## Al5RhZr in P4/mmm
PBEsol+DMFT results
largest lasting moment of a d shell in the paramagnet: 0.031 μB
largest instantaneous moment of a d shell: 1.073 μB

## InTi3 in Pm-3n, neutral In vacancy defect (VIn), 32-atom cell
PBEsol+DMFT results
largest lasting moment of a d shell in the paramagnet: 0.329 μB
largest instantaneous moment of a d shell: 1.703 μB